crystal  space group  method  remark  B_0 [GPa]  experiment
Pd5Pt3Zn3  Cm  PET-OMAD-S (machine-learned potential)  -  189  -
Pd2PtAu7Ag  Cm  EAM (force field)  -  164  -
V5MnFe4  P4/mmm  DFT (PBEsol)  -  242  -
Li9SbAs2  Immm  MACE-MPA-0 (machine-learned potential)  -  40  -
V4Cr3Ru  Pmmm  hybrid DFT (HSE06)  -  263  -
Au4Pd3  Immm  DFT (r2SCAN)  -  168  -
Sc3Mn2PdGe3  Amm2  DFT (PBEsol)  not the ground state  112  -
Nb3V5Pd  Imm2  MACE-MPA-0 (machine-learned potential)  -  176  -
H4NCl  P-43m  hybrid DFT (HSE06)  -  24  H4NCl (solid, Pm-3m): bulk modulus = 19.7 GPa
In3BN4  P6_3mc  DFT (PBEsol)  -  170  -
VSnS3Se  Ima2  DFT (PBEsol)  -  37  -
Gd4RhIn  F-43m  DFT (r2SCAN)  -  60  -
Ba2Bi2LiAgS2Se4  Amm2  PET-OMAD-S+D3(BJ) (machine-learned potential)  -  53  -
Sr6Se2TeS3  Cm  PET-OMAD-S (machine-learned potential)  -  46  -
Zr2PtSi2  Immm  PET-MAD-S 1.6 (machine-learned potential)  -  146  -
CsLiSeO4  F-43m  DFT (PBEsol)  -  36  -